Crystal & Space group & System & Functional & Surface formation energy [J m-2] \\
\hline
orthorhombic ZrNi2Rh intermetallic & Cmcm & (010) face & r2SCAN & 2.3 \\
monoclinic NiGeSb & P21/c & (100) face, NM calculation & RPBE & 0.6 \\
monoclinic Rh7In3 intermetallic & P21/m & (010) face & r2SCAN & 1.6 \\
orthorhombic Ba2Pd5Sn3 intermetallic & Ibam & (101) face & r2SCAN & 0.7 \\